ScGaN2 [Amm2] by PBE0 → theoretical minimum vertical band gap 2.681 eV
AgCoBa2C [P4/mmm] by MACE-MPA-0 (machine-learned potential) (remark: without LO-TO splitting) → ω_max(Γ) 643 cm^-1
chalcopyrite SnZnP2, -3% uniaxial strain along [110] by PET-OMat-S (machine-learned potential) → volume 22.8 Å3/atom
Ga6CuZn2Ti3 [C2/m] by DFT (r2SCAN) → mean nearest-neighbour (NN) distance of zinc for a coordination number of 12 2.753 Å, mean nearest-neighbour (NN) distance of copper for a coordination number of 12 2.734 Å
SnCoLa3 [Pm-3m], +0.8% biaxial strain in the (111) plane by DFT (r2SCAN) (remark: without LO-TO splitting) → ω_max(Γ) 121 cm^-1
Al8Sb5As3 [R3] by DFT (PBEsol) → polycrystalline shear modulus in the Voigt-Reuss-Hill approximation 33.17 GPa, aggregate Young's modulus Y (VRH) 83.40 GPa, enthalpy of mixing ΔH_mix from the Pa-3 end members AlAs and AlSb 23.60 meV/atom, Poisson's ratio νH in the Hill approximation 0.257, theoretical Vickers hardness (Hv, empirical model) 5.009 GPa, longitudinal sound velocity vl (polycrystalline) 4.750 km/s
BiPtTe [Pmn2_1], +2.4% uniaxial strain along [001], other dimensions held by PET-OMAD-S (machine-learned potential) (remark: without LO-TO splitting) → ω_max(Γ) 152 cm^-1
Ga5P2As3 [C2] by GFN1-xTB (tight binding) → polycrystalline shear modulus in the Voigt-Reuss-Hill approximation 32.71 GPa, aggregate Young's modulus Y (VRH) 83.31 GPa, Poisson's ratio νH in the Hill approximation 0.274, theoretical Vickers hardness (Hv, empirical model) 4.939 GPa, longitudinal sound velocity vl (polycrystalline) 4.818 km/s, vt (polycrystal) 2.690 km/s
Ca2SrNP [P4/mmm] by DFT (PBEsol) → theoretical minimum vertical band gap 0.299 eV
Li2PtH6 [Fm-3m], +1.2% biaxial strain in the (001) plane by DFT (PBEsol) → strain energy 0.399 meV/atom, half-trace of the in-plane stress tensor (compression negative) 0.828 GPa
L10 PtCr by MS-PBEl → net spin moment 0.00 μB per atom
InPbTe [R-3m] by hybrid DFT (HSE06) → theoretical band gap 0.00 eV
Na2AlGaS4 [I-4] by DFT-LDA → static k value 8.1
Li3ClI2 [Imm2], +1.5% biaxial strain in the (001) plane by DFT (r2SCAN) → first-shell Li bond distance (max.) 2.473 Å, out-of-plane strain normal to (001) -2.348 %
MgHgC4N4S4 [I-4] by hybrid DFT (HSE06) (remark: doubtful: it includes the strain energy of another functional's geometry) → formation enthalpy -0.04 eV atom⁻¹
In4BiSb2Se [I-42m], -1% biaxial strain in the (100) plane by PET-OMAD-S (machine-learned potential) → volume 34.4 Å3/atom
Rh5Cd [P4/mmm], -1.2% uniaxial strain along [110] by DFT (r2SCAN) → lowest zone-center optical phonon frequency (negative if imaginary) 78.96 cm^-1
Hg2Cd2Mg2TeS5 [C2], +1.5% uniaxial strain along [010] by LAK → theoretical minimum vertical band gap 1.296 eV
Nb2Si [I4/mcm] by DFT (PBEsol) → average DOS within approximately ±0.2 eV of the Fermi level 0.694 states/eV per atom, polycrystalline shear modulus in the Voigt-Reuss-Hill approximation 103.7 GPa, aggregate Young's modulus Y (VRH) 265.9 GPa, elastic stiffness c11 321.4 GPa, elastic stiffness c12 141.4 GPa, elastic stiffness c13 153.0 GPa
TiSc2SiC [P4/mmm] by DFT (r2SCAN) → ρ_calc 3.675 g/cm3, mean nearest-neighbour (NN) spacing 2.316 Å, unit-cell parameter a 4.395 Å, cell parameter along the c axis 4.160 Å, average distance from the Si site to its 12 nearest neighbors 3.053 Å
CdSb2PbO6 [R3] by DFT (r2SCAN) (remark: without LO-TO splitting) → ω_max(Γ) 676 cm^-1
Li2Al [C2/m] by optB88-vdW → average DOS within approximately ±0.2 eV of the Fermi level 0.302 states/eV per atom
Al3InTi2 [Cmmm] by DFT (PBEsol) → bulk modulus 109 GPa
Cu2Pt3Ca [P6/mmm] by hybrid DFT (HSE06) → lowest zone-center optical phonon frequency (negative if imaginary) 50.91 cm^-1
Ba3S2Se [P-3m1], on the lattice of Pb3S2Se by DFT (r2SCAN) → mean nearest-neighbour (NN) spacing 3.008 Å, average distance from the Ba site to its 6 nearest neighbors 3.021 Å
Al2Ti3Zr3Si [P-62m] by r2SCAN+SOC → theoretical band gap 0.00 eV
ScSb2SeS3Br [Cm] by DFT (PBEsol) → electron band mass 0.57 m_e
CaK2IBr3 [Cm], +1% uniaxial strain along [010] by MACE-MPA-0 (machine-learned potential) → strain energy 0.299 meV/atom, uniaxial stress σ (positive in tension) 0.258 GPa
PdCl4 [I4_1md] by r2SCAN+SOC → volume 22.9 Å3/atom
Zr2Hf2Sc [C2/m] by DFT (r2SCAN) → ρ_calc 8.426 g/cm3, mean nearest-neighbour (NN) spacing 3.162 Å, unit-cell parameter a 10.07 Å, cell parameter along the b axis 4.497 Å, cell parameter along the c axis 7.133 Å, conventional unit cell angle β 134.5 °
Li2RbH3 [Immm] by hybrid DFT (HSE06) → theoretical minimum vertical band gap 4.884 eV
CuF3 [R-3c], +2.4% biaxial strain in the (10-10) plane by vdW-DF2 → lowest zone-center optical phonon frequency (negative if imaginary) 91.66 cm^-1